DFT results

| crystal | space group | theory | result |
|---|---|---|---|
| Ba3ZnO4 | R-3c | r2SCAN | rms displacement at 298 K (Ba, c) 0.095 Å; rms displacement at 298 K (Ba, perpendicular to c) 0.093 Å; rms displacement at 298 K (Zn, c) 0.107 Å; rms displacement at 298 K (Zn, perpendicular to c) 0.087 Å; rms displacement at 298 K (O, c) 0.130 Å; rms displacement at 298 K (O, perpendicular to c) 0.102 Å |
| Zn2Sn2SbP3 | C2 | r2SCAN+rVV10 | rms displacement at 298 K (Zn, a) 0.107 Å; rms displacement at 298 K (Zn, b) 0.109 Å; rms displacement at 298 K (Zn, c) 0.108 Å; rms displacement at 298 K (Sn, a) 0.093 Å; rms displacement at 298 K (Sn, b) 0.096 Å; rms displacement at 298 K (Sn, c) 0.095 Å |
| Ba2Ag2SbP | P-6m2 | r2SCAN+rVV10 | rms displacement at 298 K (P, c) 0.124 Å; rms displacement at 298 K (P, perpendicular to c) 0.092 Å |
| Ag2ScAlO4 | P-3m1 | r2SCAN | rms displacement at 298 K (O, c) 0.071 Å; rms displacement at 298 K (O, perpendicular to c) 0.077 Å |
| HfSe3 | P21/m | r2SCAN+rVV10 | rms displacement at 298 K (Hf, a) 0.086 Å; rms displacement at 298 K (Hf, b) 0.072 Å; rms displacement at 298 K (Hf, c) 0.089 Å; rms displacement at 298 K (Se, a) 0.091 Å; rms displacement at 298 K (Se, b) 0.101 Å; rms displacement at 298 K (Se, c) 0.109 Å |
| SrCaMnGaO5 | C2 | r2SCAN+U | rms displacement at 298 K (Sr, a) 0.076 Å; rms displacement at 298 K (Sr, b) 0.081 Å; rms displacement at 298 K (Sr, c) 0.083 Å; rms displacement at 298 K (Ca, a) 0.075 Å; rms displacement at 298 K (Ca, b) 0.088 Å; rms displacement at 298 K (Ca, c) 0.082 Å |
| Sr2YAlS5 | Cmc2_1 | r2SCAN | rms displacement at 298 K (Al, a) 0.088 Å; rms displacement at 298 K (Al, b) 0.101 Å; rms displacement at 298 K (Al, c) 0.101 Å; rms displacement at 298 K (S, a) 0.091 Å; rms displacement at 298 K (S, b) 0.102 Å; rms displacement at 298 K (S, c) 0.101 Å |
| Ba2LaRuO6 | R-3 | r2SCAN | rms displacement at 298 K (Ba, c) 0.101 Å; rms displacement at 298 K (Ba, perpendicular to c) 0.098 Å; rms displacement at 298 K (La, c) 0.070 Å; rms displacement at 298 K (La, perpendicular to c) 0.069 Å; rms displacement at 298 K (Ru, c) 0.058 Å; rms displacement at 298 K (Ru, perpendicular to c) 0.058 Å |
| selenate jarosite RbFe3(SeO4)2(OH)6 | - | r2SCAN+U | rms displacement at 298 K (Rb, c) 0.093 Å; rms displacement at 298 K (Rb, perpendicular to c) 0.109 Å; rms displacement at 298 K (Fe, c) 0.094 Å; rms displacement at 298 K (Fe, perpendicular to c) 0.077 Å; rms displacement at 298 K (H, c) 0.185 Å; rms displacement at 298 K (H, perpendicular to c) 0.145 Å |
| Rb2ThF6 | P-62m | r2SCAN | rms displacement at 298 K (Rb, c) 0.141 Å; rms displacement at 298 K (Rb, perpendicular to c) 0.114 Å; rms displacement at 298 K (Th, c) 0.072 Å; rms displacement at 298 K (Th, perpendicular to c) 0.090 Å; rms displacement at 298 K (F, c) 0.116 Å; rms displacement at 298 K (F, perpendicular to c) 0.122 Å |
| EuTaO4 | P2/c | r2SCAN | rms displacement at 298 K (Eu, a) 0.061 Å; rms displacement at 298 K (Eu, b) 0.065 Å; rms displacement at 298 K (Eu, c) 0.062 Å; rms displacement at 298 K (Ta, a) 0.057 Å; rms displacement at 298 K (Ta, b) 0.060 Å; rms displacement at 298 K (Ta, c) 0.053 Å |
| HgBeS2 | Pna2_1 | r2SCAN | rms displacement at 298 K (Hg, a) 0.136 Å; rms displacement at 298 K (Hg, b) 0.130 Å; rms displacement at 298 K (Hg, c) 0.126 Å; rms displacement at 298 K (Be, a) 0.100 Å; rms displacement at 298 K (Be, b) 0.099 Å; rms displacement at 298 K (Be, c) 0.099 Å |
| Sr4MgFe2O6S2 | P-4m2 | r2SCAN | rms displacement at 298 K (O, c) 0.092 Å; rms displacement at 298 K (O, perpendicular to c) 0.087 Å; rms displacement at 298 K (S, c) 0.091 Å; rms displacement at 298 K (S, perpendicular to c) 0.092 Å |
| Pd7Ga3 | C2/m | r2SCAN | rms displacement at 298 K (Pd, a) 0.083 Å; rms displacement at 298 K (Pd, b) 0.082 Å; rms displacement at 298 K (Pd, c) 0.086 Å; rms displacement at 298 K (Ga, a) 0.089 Å; rms displacement at 298 K (Ga, b) 0.082 Å; rms displacement at 298 K (Ga, c) 0.108 Å |
| ScFe6Ga6 | Immm | r2SCAN | rms displacement at 298 K (Ga, a) 0.083 Å; rms displacement at 298 K (Ga, b) 0.078 Å; rms displacement at 298 K (Ga, c) 0.083 Å |
| Pd2Zn | Pnma | r2SCAN | rms displacement at 298 K (Pd, a) 0.081 Å; rms displacement at 298 K (Pd, b) 0.080 Å; rms displacement at 298 K (Pd, c) 0.080 Å; rms displacement at 298 K (Zn, a) 0.097 Å; rms displacement at 298 K (Zn, b) 0.082 Å; rms displacement at 298 K (Zn, c) 0.084 Å |